Computed values

formula	space group	system	theory	remark	result
CaRh2Al2(100)	#129	4.3 Å slab	DFT-LDA	-	density of states within about 0.2 eV of the Fermi level 0.621 states/eV per atom
SrGe	-	(001) film, about 10 Å thick, with Ca for the outermost Sr	DFT (PBEsol)	-	density of states within about 0.2 eV of the Fermi level 0.424 states/eV per atom
Ti2Nb	-	(001)-oriented film, around 13 angstroms thick, outermost titanium swapped out for tantalum	DFT (PBEsol)	-	density of states within about 0.2 eV of the Fermi level 1.335 states/eV per atom
Y2ZnIn	-	(110)-oriented film, around 10 angstroms thick, outermost indium swapped out for aluminum	DFT-LDA	-	density of states within about 0.2 eV of the Fermi level 1.089 states/eV per atom
Sr8Ag	#139	-	WC	-	density of states within about 0.2 eV of the Fermi level 0.901 states/eV per atom
BaNiGa3(100)	#107	8.8 Å slab	DFT (r2SCAN)	doubtful	density of states within about 0.2 eV of the Fermi level 0.579 states/eV per atom
MgTiZn2(110)	#225	4.5 Å slab	HSE12	-	density of states within about 0.2 eV of the Fermi level 0.560 states/eV per atom
ScHfZr2(001)	#62	6.4 Å slab	r2SCAN+SOC	-	density of states within about 0.2 eV of the Fermi level 1.018 states/eV per atom
RuInO4	-	(001) film, about 8 Å thick (on the ordered crystal's own axes), with S for the outermost O	DFT (r2SCAN)	-	density of states within about 0.2 eV of the Fermi level 0.387 states/eV per atom; spin polarisation near the Fermi level -23.73 %; largest spin moment on one atom 0.607 μB
BaSrZnAl	#160	-	DFT (PBEsol)	-	density of states within about 0.2 eV of the Fermi level 1.132 states/eV per atom; mean Fermi velocity 2.296 10⁵ m/s
Nb6FeAs2(10-10)	#189	12.2 Å slab	hybrid DFT (HSE06)	-	density of states within about 0.2 eV of the Fermi level 0.450 states/eV per atom
Sr2Mg6Sn3(10-10)	#189	14.9 Å slab	hybrid DFT (HSE06)	-	density of states within about 0.2 eV of the Fermi level 0.249 states/eV per atom
YIr2B2(010)	#70	9.2 Å slab	hybrid DFT (HSE06)	-	density of states within about 0.2 eV of the Fermi level 0.272 states/eV per atom
HfZrAg	P4/nmm	(100) surface, 7.7 Å film	DFT (r2SCAN)	-	density of states within about 0.2 eV of the Fermi level 0.805 states/eV per atom
Ti2Co3Ge(10-10)	#194	12.5 Å slab	DFT (r2SCAN)	-	density of states within about 0.2 eV of the Fermi level 1.019 states/eV per atom
WAlO4(100)	#65	15.9 Å slab	optB86b-vdW	-	density of states within about 0.2 eV of the Fermi level 0.147 states/eV per atom
CaScTaIr2	I-4m2	-	r2SCAN+rVV10	-	density of states within about 0.2 eV of the Fermi level 0.680 states/eV per atom
Mg4Ga2N(110)	#141	6.0 Å slab	DFT (PBEsol)	-	density of states within about 0.2 eV of the Fermi level 0.403 states/eV per atom
Sc2PtPdGa4	-	(010) film, about 8 Å thick (on the ordered crystal's own axes)	DFT (r2SCAN)	-	density of states within about 0.2 eV of the Fermi level 0.471 states/eV per atom
AuAg4	-	(110)-oriented film, slab thickness ca. 9 Å, Miller indices {210} in the underlying cubic lattice, Cu substitution at the outermost Ag positions	DFT (r2SCAN)	doubtful	density of states within about 0.2 eV of the Fermi level 0.307 states/eV per atom
RhCuSe4(100)	#10	4.8 Å slab	r2SCAN+SOC	-	density of states within about 0.2 eV of the Fermi level 0.761 states/eV per atom
PrCd2	#191	-	PBEsol+U+SOC	-	density of states within about 0.2 eV of the Fermi level 0.834 states/eV per atom; largest spin moment on one atom 2.376 μB; largest orbital moment on one atom, in size 1.394 μB
Heusler ZrPd2In(110)	-	9.2 Å slab	WC	-	density of states within about 0.2 eV of the Fermi level 0.724 states/eV per atom
Mg5Bi	#189	-	hybrid DFT (HSE06)	doubtful	density of states within about 0.2 eV of the Fermi level 0.443 states/eV per atom